{"formula": "single zinc adatom at the B-type step edge, with its triangular microfacet, on gold (111)", "xc": "transition-state theory on r2SCAN+rVV10", "remark": "this method missed its lab check on barriers; only a scale, as the barrier is under 3 kT", "terrace hopping rate per path at 250 °C [s⁻¹]": 1.3e+11, "terrace hopping rate per path at 400 °C [s⁻¹]": 2.4e+11}
{"formula": "Hf monomer at an A step (square microfacet) on Ir(111)", "xc": "transition-state theory on RPBE with r2SCAN+rVV10's prefactor", "remark": "the same calculation in r2SCAN+rVV10 missed its lab check on barriers", "terrace hopping rate per path at 25 °C [s⁻¹]": 160000, "terrace hopping rate per path at 100 °C [s⁻¹]": 4.4e+06, "terrace hopping rate per path at 250 °C [s⁻¹]": 1.9e+08, "terrace hopping rate per path at 400 °C [s⁻¹]": 1.5e+09}